Computed values

At the r²SCAN+rVV10 level, the band of the Si-O stretch of OH bonded to Ru and Si (mixed with the motion of the slab's own bonds; bend of CH bonded to two C and Ru; one mode per cell) at the reacting site after the step O-H* + Ru(EtCp)(dmpd) → O-Ru(EtCp)* + Hdmpd (dmpd = 2,4-dimethylpentadienyl) on α-cristobalite SiO2(101) with a single-silanol density of 4.9 nm⁻² (supercell cross-section 1.6 nm²) (remark: not checked against measurements; the product may have lower forms) shows an I_IR per cell (E ⊥ surface) of 27 km/mol.
According to DFT-PBEsol, the band of the umbrella of CH3 bonded to Si (one mode per cell) at the reacting site after the step SiH3CH3(g) → SiH2CH3* + H* (at two bonded surface atoms (bare Si and bare Si)) on otherwise hydrogen-terminated Si(110) surface (supercell cross-section 1.3 nm²) (remark: not checked against measurements; the product may have lower forms; rough, from few k-points) has an absolute IR intensity A per cell (E ∥ surface, both directions summed) of 3.1 km/mol.